First-principles data

With ωB97X-D3(BJ), we obtain for the reactant complex of the gas-phase abstraction MoO2(acac)2 + H → MoO2(CH3C(O)CHC(CH2)O)(acac) + H2 (doublet; acac: acetylacetonate) a d(C–H) for the bond broken by the reaction of 1.10 angstrom, a Mayer bond order of the reaction's scissile C–H bond of 0.95, a hydrogen–hydrogen distance for the bond formed by the reaction of 3.89 angstrom and a MBO(H–H) for the bond made in the reaction of 0.00.

With r2SCAN meta-GGA, we obtain for the point defect Al_{Ge} in diamond-cubic Ge (Fd-3m) (charge state -1) an Al displacement from the ideal lattice site of 0.00 angstrom.

Calculations on a nearest-neighbor V_{Al}–Ca_{Al} pair in wurtzite AlN (ground-state configuration along the migration path) with HSE06 hybrid DFT (remark: the pair may not be bound; not checked against measurements) yield a relaxation volume (charge state -4, electron reservoir at the VBM) of 19.5 Å³ and a relaxation volume in charge state -4 with the Fermi level at the conduction band minimum of -8.5 Å³.

With HSE06 hybrid DFT, we obtain for the point defect C_{i} in monoclinic HfO2 (total magnetic moment 1 μB for q = -3 and 0 μB for q = -4, metastable configuration at q = -4) (remark: one charge is never the lowest (negative U); the same atoms are lower as another defect; the host also self-traps holes; such energies were too low in their lab check) a vertical emission energy for radiative hole capture at charge state -4 of 2.87 eV.

Calculations on [Hf(NH2O)(OH)(H2O)5]²⁺(aq) (distorted dodecahedral, singlet, ligand bound by 1 O on N and 1 amine N; ligand, in any protonation state: hydroxylamine) with ωB97M-V/SMD//B3LYP-D4 with no outer waters yield a Wiberg bond order from Hf to the ligand's O on N of 0.68, a Wiberg bond index (WBI) for Hf–N(amine) of 0.43, a Wiberg bond order of the Hf–hydroxide bond of 0.84, a lowest Hf–O(H2O) WBI of 0.31 and a maximum Hf–OH₂ Wiberg bond index of 0.37.

Calculations on bis(ethylcyclopentadienyl)ruthenium adsorbed on Co (0001), bare (simulation cell cross-section 0.84 nm²) with transition-state theory on r2SCAN+rVV10 (remark: a lower, reacted state exists; crowded by its periodic images) yield an Arrhenius activation energy of molecular desorption at 250 °C of 1.28 eV, a log₁₀ of the Arrhenius prefactor for desorption of the intact molecule, in s⁻¹, at 250 °C of 17.5, a log10 of the molecular desorption rate constant in s⁻¹ at 150 °C of 2.3, a log10 of the molecular desorption rate constant in s⁻¹ at 250 °C of 5.3, a log10 of the molecular desorption rate constant in s⁻¹ at 350 °C of 7.2 and a log10 of the molecular desorption rate constant in s⁻¹ at 450 °C of 8.6.

With B3LYP-D4/C-PCM with no outer waters, we obtain for [MoO2(C2O4)2]²⁻(aq) (distorted octahedral, singlet, ligand bound by 4 carboxyl O; ligand, in any protonation state: oxalate) a maximum harmonic vibrational wavenumber of 1752 cm-1.

With r2SCAN on r2SCAN+rVV10 geometries, we obtain for reacted F2 (split into 2 × F (on Ti)) on bare anatase-phase TiO2 (101) substrate (areal coverage of 0.86 per square nanometer) (remark: other products may be lower) a ΔE_vac (adsorbate-covered minus adsorbate-free surface) of 0.31 eV.

With r2SCAN+rVV10//rev-vdW-DF2, we obtain for SiH3I adsorbed on Si-terminated PtSi(011) (axes b < a < c) (remark: the same calculation in rev-vdW-DF2 missed its lab check) an adsorption energy E_ads (negative = bound) of -0.54 eV and a ΔE_form with SiH4, HI and H2 gases as the energy reference of -1.24 eV.

With HSE06 hybrid DFT, we obtain for a vacancy of N next to interstitial H in h-BN (P63/mmc) (at the measured lattice, charge +1, spin 1/2, about Cs symmetry, nucleus: B with 3 N at 1.43 to 1.47 Å, 2.43 Å from the atom with the most spin, mean of 2 alike) (remark: this charge is never the stable one; in a test radical the isotropic part was over 25% off the all-electron value) an isotropic ¹¹B hyperfine coupling constant of 12.0 MHz and a ¹¹B anisotropic hyperfine constant b (A∥ = a + 2b) of 1.57 MHz.

With transition-state theory on rev-vdW-DF2//r2SCAN+rVV10, we obtain for the reaction Ru(tmm)(CO)3 → Ru(tmm)(CO)2* + CO* (Ru(tmm)(CO)3 = tricarbonyl(trimethylenemethane)ruthenium) at a full inhibitor layer of butanal (bound by butanal → C4H7O* + ½ H2; 3.8 per nm²) on Ru (0001), bare (lateral cell area 1.57 nm², under 10 Pa of gas) (remark: not checked against measurements; from a constrained structure, not a true saddle; the inhibitors move aside, over an unknown barrier; the top may be a constrained point on the way into the layer; with estimated vibrations) a common logarithm of the net per-site reaction rate in s⁻¹ at 150 °C, competition from other reactions ignored of -20.0, a common logarithm of the net per-site reaction rate in s⁻¹ at 250 °C, competition from other reactions ignored of -16.4 and a common logarithm of the net per-site reaction rate in s⁻¹ at 350 °C, competition from other reactions ignored of -14.0.

Calculations on the gas-phase reaction TaF(OH)4 → TaF(OH)3 + OH with PBE0-D3(BJ) (remark: not checked against measurements) yield a bond dissociation energy at 298 K (as an enthalpy) of 468.2 kJ/mol and an entropy of reaction at 298 K and 1 bar of 184 J/(mol K).